Computed values

MoH(CO)$_{2}$ adsorbate on Mo(110) / rev-vdW-DF2 / shortest bond from adsorbate Mo to surface Mo 2.39 Å / shortest bond from adsorbate C to surface Mo 2.09 Å / shortest bond from adsorbate O to surface Mo 2.10 Å / shortest bond from adsorbate H to surface Mo 1.92 Å / longest Mo-C bond length within the adsorbate 2.36 Å / Mo-O bond length within the adsorbate 2.04 Å
MoN adsorbed on Mo/N-terminated β-Mo2N(001) / rev-vdW-DF2 / shortest bond from adsorbate Mo to surface Mo 2.43 Å / shortest bond from adsorbate N to surface Mo 2.08 Å / Mo-N bond length within the adsorbate 1.82 Å